Calculated properties

Q: What does r2SCAN+rVV10 give for In-doped rocksalt Al0.67Sc0.33N with 2.08% of the cation sites substituted (0 GPa, Al31Sc16InN48 quasirandom supercell, single configuration)?
A: The effective CN of N is 5.8 and the mean N bond length is 2.100 Å.

Q: What does r2SCAN+rVV10 give for wurtzite-type GaN with zinc substituted on 4.17% and silicon on 4.17% of the cation sites (0 GPa, Ga44Zn2Si2N48 quasirandom supercell, single configuration)?
A: The effective CN of N is 3.9 and the mean N bond length is 1.933 Å.

Task: estimate the r2SCAN+rVV10 result for wurtzite AlN with B on 8.33% of the cation sites and Gd on 8.33% of the cation sites (stress-free, one quasi-random Al40B4Gd4N48 cell).
Answer: effective CN of N 3.4 and mean N bond length 1.843 Å

Task: estimate the r2SCAN+rVV10 result for wurtzite AlN with Mg on 16.7% of the cation sites and Ta on 8.33% of the cation sites ((0001) film at +1% biaxial strain, one quasi-random Al36Mg8Ta4N48 cell).
Answer: effective CN of N 3.9 and mean N bond length 1.925 Å

Task: estimate the r2SCAN+rVV10 result for Lu-doped rocksalt Al0.67Sc0.33N with 12.5% of the cation sites substituted (0 GPa, Al26Sc16Lu6N48 quasirandom supercell, single configuration).
Answer: effective CN of N 5.7 and mean N bond length 2.136 Å

Task: estimate the r2SCAN+rVV10 result for Ca/Nb co-doped zinc-blende GaN (4.17% Ca and 2.08% Nb, as fractions of cation sites) (0 GPa, Ga45Ca2NbN48 quasirandom supercell, single configuration).
Answer: effective CN of N 3.9 and mean N bond length 1.952 Å

Task: estimate the r2SCAN+rVV10 result for wurtzite AlN with Ca on 8.33% of the cation sites and Ti on 8.33% of the cation sites ((0001) film at 0% biaxial strain, one quasi-random Al40Ca4Ti4N48 cell).
Answer: effective CN of N 3.7 and mean N bond length 1.905 Å

Q: What does r2SCAN+rVV10 give for layered hexagonal (held flat) Al0.83Sc0.17N with Ga on 50% of the cation sites (stress-free, one quasi-random Ga24Al16Sc8N48 cell)?
A: The effective CN of N is 4.2 and the mean N bond length is 1.991 Å.

Q: What does r2SCAN+rVV10 give for zinc blende AlN with Li on 16.7% of the cation sites and V on 16.7% of the cation sites (stress-free, one quasi-random Al32Li8V8N48 cell) (remark: an electronic state is unsure)?
A: The effective CN of N is 3.7 and the mean N bond length is 1.880 Å.

Task: estimate the r2SCAN+rVV10 result for Zn/Si co-substituted AlN in the layered hexagonal phase, kept flat, with cation-site fractions of 16.7% and 16.7%, respectively (0 GPa, Al32Zn8Si8N48 quasirandom supercell, single configuration).
Answer: effective CN of N 4.2 and mean N bond length 1.921 Å

Task: estimate the r2SCAN+rVV10 result for wurtzite-type GaN with strontium substituted on 4.17% and tin on 4.17% of the cation sites (0 GPa, Ga44Sr2Sn2N48 quasirandom supercell, single configuration).
Answer: effective CN of N 3.9 and mean N bond length 1.956 Å

Task: estimate the r2SCAN+rVV10 result for wurtzite-type AlN with beryllium substituted on 8.33% and tin on 8.33% of the cation sites (0 GPa, Al40Be4Sn4N48 quasirandom supercell, single configuration).
Answer: effective CN of N 4.0 and mean N bond length 1.896 Å

Task: estimate the r2SCAN+rVV10 result for Li/Nb co-substituted GaN in the layered hexagonal phase, kept flat, with cation-site fractions of 12.5% and 12.5%, respectively (0 GPa, Ga36Li6Nb6N48 quasirandom supercell, single configuration).
Answer: effective CN of N 3.8 and mean N bond length 1.966 Å

Q: What does r2SCAN+rVV10 give for wurtzite-type AlN with calcium substituted on 16.7% and hafnium on 16.7% of the cation sites ((0001) layer biaxially strained by -3%, one Al32Ca8Hf8N48 quasirandom cell, no configurational averaging)?
A: The effective CN of N is 3.5 and the mean N bond length is 1.924 Å.

Task: estimate the r2SCAN+rVV10 result for calcium-substituted bulk Al0.75Sc0.25N in the graphite-like hexagonal phase (sheets held planar, 12.5% of cations substituted, compensated by removing 4.17% of the nitrogen) (0 GPa, Al30Sc12Ca6N46 quasirandom supercell, single configuration) (remark: an electronic state is unsure).
Answer: effective CN of N 4.2 and mean N bond length 2.005 Å

Q: What does r2SCAN+rVV10 give for layered hexagonal Ga0.75Sc0.25N doped with 16.7 cat% Gd, held flat (0 GPa, Ga28Sc12Gd8N48 quasirandom supercell, single configuration)?
A: The effective CN of N is 3.9 and the mean N bond length is 2.062 Å.

Task: estimate the r2SCAN+rVV10 result for rock salt GaN with Zn on 8.33% of the cation sites and Ta on 4.17% of the cation sites (stress-free, one quasi-random Ga42Zn4Ta2N48 cell).
Answer: effective CN of N 5.9 and mean N bond length 2.111 Å

Q: What does r2SCAN+rVV10 give for Mg/Hf co-doped zinc-blende AlN (4.17% Mg and 4.17% Hf, as fractions of cation sites) (0 GPa, Al44Mg2Hf2N48 quasirandom supercell, single configuration)?
A: The effective CN of N is 3.9 and the mean N bond length is 1.902 Å.

Task: estimate the r2SCAN+rVV10 result for wurtzite Al0.75Sc0.25N with zirconium substituted on 6.25% of cation sites and a compensating cation-vacancy concentration of 2.08% of cation sites ((0001) layer biaxially strained by +2%, one Al32Sc12Zr3N48 quasirandom cell, no configurational averaging).
Answer: effective CN of N 3.7 and mean N bond length 1.960 Å

Task: estimate the r2SCAN+rVV10 result for wurtzite-type AlN with magnesium substituted on 4.17% and titanium on 4.17% of the cation sites (0 GPa, Al44Mg2Ti2N48 quasirandom supercell, single configuration).
Answer: effective CN of N 4.0 and mean N bond length 1.895 Å

Q: What does r2SCAN+rVV10 give for layered hexagonal Al0.75Sc0.25N doped with 16.7 cat% Y, held flat (-1% biaxial strain relative to the wurtzite phase's (0001) plane, one Al28Sc12Y8N48 SQS cell)?
A: The effective CN of N is 3.2 and the mean N bond length is 1.919 Å.

Task: estimate the r2SCAN+rVV10 result for zinc-blende-type Al0.75Sc0.25N alloyed with Gd at a cation fraction of 16.7% (0 GPa, Al28Sc12Gd8N48 quasirandom supercell, single configuration).
Answer: effective CN of N 3.6 and mean N bond length 1.981 Å

Task: estimate the r2SCAN+rVV10 result for wurtzite Al0.75Sc0.25N with silicon substituted on 6.25% of cation sites and a compensating cation-vacancy concentration of 2.08% of cation sites ((0001) layer biaxially strained by 0%, one Al32Sc12Si3N48 quasirandom cell, no configurational averaging).
Answer: effective CN of N 3.6 and mean N bond length 1.912 Å

Q: What does r2SCAN+rVV10 give for magnesium-substituted bulk Al0.75Sc0.25N in the graphite-like hexagonal phase (sheets held planar, 12.5% of cations substituted, compensated by removing 4.17% of the nitrogen) (0 GPa, Al30Sc12Mg6N46 quasirandom supercell, single configuration)?
A: The effective CN of N is 4.5 and the mean N bond length is 2.001 Å.